Within r2SCAN, VCrRh (P4/nmm, tetragonal) is found to have a max. atomic-sphere spin moment ms of 2.02 μB.